DFT results

Compound	Case	Functional	Remark	Site-averaged Zr polar displacement δ_a [Å]	Average polar shift of Zr in the b direction [Å]	Polar displacement parallel to c averaged over zirconium sites [Å]
perovskite SrZrO3 supercell of 8 formula units with 1 Sr vacancy and 1 O vacancy	lowest-energy configuration found, zero stress, space group Pm, pseudocubic axes with a ≤ b ≤ c	GGA-PBEsol	not checked against measurements; includes local shifts around the defects	0.020	0.041	0.000